First-principles data

[TASK] (V_N + F) near the interface of GaN(0001) with overlying HfO₂, in the GaN, 1.5 Å away from interface 1 with HfO₂, gallium face (0001) (remark: one site in one model; a metastable level in HSE06; includes a wider rearrangement of the stack; the same calculation in HSE06 missed its lab check): (+2/+1) charge transition level above the VBM of GaN = 2.55 eV
[r²SCAN+rVV10] perovskite CaTiO₃:Na,Nb (2 Na_Ca + 2 Nb_Ti per 8 f.u.), stress-free P1 structure, one SQS configuration, axes of the pseudocubic cell with a ≤ b ≤ c (remark: not checked against measurements; the perovskite cell's tilts and polarity may come from its cation order; includes local shifts around the defects): average a-axis polar displacement of titanium atoms = 0.004 Å, average Ti polar off-centering along b = 0.036 Å, site-averaged Ti polar displacement δc = 0.104 Å
[rev-vdW-DF2] Ni(CH₂CHCH₂)₂* → Ni(CH₂CHCH₂)(CH₂CCH₂)* + H* step on Ni-terminated δ-Ni₂Si (100) (indexed with b < a < c) bearing a precoverage of 22.9 Ni per square nanometre, A = 1.05 nm² (remark: this method missed its lab check on clean surfaces' barriers; close to its periodic image, so may depend on the cell's size; an adsorbed state may be short-lived; the program warned about an electronic state; only an estimate, as no saddle converged): forward activation barrier from the adsorbed reactant = 0.93 eV
[BEEF-vdW on rescaled rev-vdW-DF2 geometries] outward migration of atomic carbon at the scandium-terminated (010) surface of ScSi, axes c < a < b, 1.7 C atoms/nm², from the most stable site within 2.15 Å below the surface to the most stable surface site (remark: not checked against measurements; a host atom moved far off its site; run without spin, though it may be magnetic): zero-point-exclusive overall barrier height = 1.29 eV